{"formula": "monoclinic YBi₃S₆", "sg": "P2₁/m", "xc": "AMSET without the carriers' screening of phonons (r2SCAN's bands fitted to HSE06's, with spin-orbit coupling)", "POP share of the total electron scattering rate at 900 K (pure crystal) [%]": 87, "AMSET n-type PF_best/PF_worst at 900 K and the optimal doping for the best axis": 11.9, "AMSET power factor at 900 K and optimal electron doping along the most favourable axis [μW/(cm K²)]": 4.0, "electrical conductivity at an electron concentration of 10¹⁹ cm⁻³ and 900 K (AMSET) [S/cm]": 4, "AMSET-calculated mobility at 900 K for an electron concentration of 10¹⁹ cm⁻³ [cm²/(V s)]": 2}
{"formula": "Mg5SeS4", "sg": "I4/mmm", "xc": "AMSET without the carriers' screening of phonons (r2SCAN's bands fitted to HSE06's, with spin-orbit coupling)", "POP share of the total electron scattering rate at 900 K (pure crystal) [%]": 99, "AMSET n-type PF_best/PF_worst at 900 K and the optimal doping for the best axis": 1.5, "AMSET power factor at 900 K and optimal electron doping along the most favourable axis [μW/(cm K²)]": 8.9, "electrical conductivity at an electron concentration of 10¹⁹ cm⁻³ and 900 K (AMSET) [S/cm]": 18, "AMSET-calculated mobility at 900 K for an electron concentration of 10¹⁹ cm⁻³ [cm²/(V s)]": 11}
{"formula": "warwickite MgGaO(BO₃)", "xc": "AMSET without the carriers' screening of phonons (r2SCAN's bands fitted to HSE06's, with spin-orbit coupling)", "POP share of the total electron scattering rate at 900 K (pure crystal) [%]": 98, "AMSET n-type PF_best/PF_worst at 900 K and the optimal doping for the best axis": 1.6, "AMSET power factor at 900 K and optimal electron doping along the most favourable axis [μW/(cm K²)]": 2.5, "electrical conductivity at an electron concentration of 10¹⁹ cm⁻³ and 900 K (AMSET) [S/cm]": 11, "AMSET-calculated mobility at 900 K for an electron concentration of 10¹⁹ cm⁻³ [cm²/(V s)]": 7}
{"formula": "tetragonal ZnBeGe₂N₄", "sg": "I4̄", "xc": "AMSET without the carriers' screening of phonons (r2SCAN's bands fitted to HSE06's, with spin-orbit coupling)", "POP share of the total electron scattering rate at 900 K (pure crystal) [%]": 97, "AMSET n-type PF_best/PF_worst at 900 K and the optimal doping for the best axis": 1.0, "AMSET power factor at 900 K and optimal electron doping along the most favourable axis [μW/(cm K²)]": 5.0, "electrical conductivity at an electron concentration of 10¹⁹ cm⁻³ and 900 K (AMSET) [S/cm]": 58, "AMSET-calculated mobility at 900 K for an electron concentration of 10¹⁹ cm⁻³ [cm²/(V s)]": 36}
{"formula": "columbite-type cadmium metavanadate", "xc": "AMSET without the carriers' screening of phonons (r2SCAN's bands fitted to HSE06's, with spin-orbit coupling)", "POP share of the total electron scattering rate at 900 K (pure crystal) [%]": 99, "AMSET n-type PF_best/PF_worst at 900 K and the optimal doping for the best axis": 3.3, "AMSET power factor at 900 K and optimal electron doping along the most favourable axis [μW/(cm K²)]": 1.7, "electrical conductivity at an electron concentration of 10¹⁹ cm⁻³ and 900 K (AMSET) [S/cm]": 0.00, "AMSET-calculated mobility at 900 K for an electron concentration of 10¹⁹ cm⁻³ [cm²/(V s)]": 0.0}
{"formula": "rhombohedral HgZnS₂", "sg": "R3m", "xc": "AMSET without the carriers' screening of phonons (r2SCAN's bands fitted to HSE06's, with spin-orbit coupling)", "POP share of the total electron scattering rate at 900 K (pure crystal) [%]": 96, "AMSET n-type PF_best/PF_worst at 900 K and the optimal doping for the best axis": 1.1, "AMSET power factor at 900 K and optimal electron doping along the most favourable axis [μW/(cm K²)]": 4.1, "electrical conductivity at an electron concentration of 10¹⁹ cm⁻³ and 900 K (AMSET) [S/cm]": 78, "AMSET-calculated mobility at 900 K for an electron concentration of 10¹⁹ cm⁻³ [cm²/(V s)]": 48}
{"formula": "rhombohedral LaWN₃ (lanthanum tungsten nitride)", "sg": "R3c", "xc": "AMSET without the carriers' screening of phonons (r2SCAN's bands fitted to HSE06's, with spin-orbit coupling)", "POP share of the total electron scattering rate at 900 K (pure crystal) [%]": 73, "AMSET n-type PF_best/PF_worst at 900 K and the optimal doping for the best axis": 1.3, "AMSET power factor at 900 K and optimal electron doping along the most favourable axis [μW/(cm K²)]": 20.6, "electrical conductivity at an electron concentration of 10¹⁹ cm⁻³ and 900 K (AMSET) [S/cm]": 9, "AMSET-calculated mobility at 900 K for an electron concentration of 10¹⁹ cm⁻³ [cm²/(V s)]": 5}
{"formula": "tetragonal CuBe₂AlTe₄", "sg": "I4̄2m", "xc": "AMSET without the carriers' screening of phonons (r2SCAN's bands fitted to HSE06's, with spin-orbit coupling)", "POP share of the total electron scattering rate at 900 K (pure crystal) [%]": 90, "AMSET n-type PF_best/PF_worst at 900 K and the optimal doping for the best axis": 1.3, "AMSET power factor at 900 K and optimal electron doping along the most favourable axis [μW/(cm K²)]": 53.0, "electrical conductivity at an electron concentration of 10¹⁹ cm⁻³ and 900 K (AMSET) [S/cm]": 53, "AMSET-calculated mobility at 900 K for an electron concentration of 10¹⁹ cm⁻³ [cm²/(V s)]": 33}